Calculated properties

Crystal	Space group	System	Functional	Separation of the neighboring molybdenum atoms pulled apart most when sheared to 0% strain [Å]	Separation of the neighboring molybdenum atoms pulled apart most when sheared to 1.4% strain [Å]	Separation of the neighboring molybdenum atoms pulled apart most when sheared to 3.5% strain [Å]	Separation of the neighboring molybdenum atoms pulled apart most when sheared to 7% strain [Å]	Separation of the neighboring molybdenum atoms pulled apart most when sheared to 10.5% strain [Å]	Separation of the neighboring molybdenum atoms pulled apart most when sheared to 14% strain [Å]
cubic Mo	Im-3m	pure shear stress on the (110) plane in the [1-11] direction	r2SCAN meta-GGA	2.729	2.744	2.767	2.811	2.859	2.910